DFT results

Calculations on MnZnGeO₄ (space group Pnma) with PBE+U yield an E_form of -2.01 eV per atom.
With PBEsol, we obtain for CsLiTa₂O₆ (space group Fm3̄m) (remark: doubtful) a harmonic average of the effective mass of holes over crystal directions of 1.487 mₑ.
With PBEsol, we obtain for CsRbZrBr3I3 (space group C2) (remark: doubtful) an electron effective mass m* of 1.26 mₑ.
With CHGNet 0.3.0 (machine-learned potential), we obtain for MnFe4B2P (space group I4/mcm) (-4.5% biaxial strain in the (100) plane, other dimensions held) an energy relative to the unstrained structure of 48.80 meV atom⁻¹ and a mean biaxial stress (tension positive) of -20.45 GPa.